First-principles data

Compound & Case & Theory & Remark & Result \\
\hline
amorphous Al2O3 between Ru(0001) electrodes & Al atom (bonded to 4 O at 1.74 to 1.90 Å and 1 Ru at 3.08 Å; 2.4 Å into the amorphous Al2O3 from the electrode's outer plane) in a stack & LAK ΔSCF on r2SCAN geometries & atoms' shifts narrowly missed their lab check; one small model of the interface; the stack has a lower, rebuilt form; the oxide's binding energies are probably too high & Al 2p XPS peak position in binding energy (EF = 0, calibrated to one measured peak) 74.05 eV \\
hydrolysis of the Y–O bond in the Y2O3 cluster model Y(OH)2(H2O)-OY(OH)2(H2O) by H2O in aqueous solution & hydrolysis in pure water, 3 additional explicit water molecules & ωB97M-V/C-PCM//B3LYP-D4 & this method missed its lab check; includes the metal's uptake of water; the metal may hold too few waters; forms with a further bridge, which can be much lower, were left out & free energy of the pre-reaction complex with respect to the isolated reactants at 25 °C -64.5 kJ/mol; Gibbs free energy of the product complex relative to the separated reactants at 25 °C -20.3 kJ/mol \\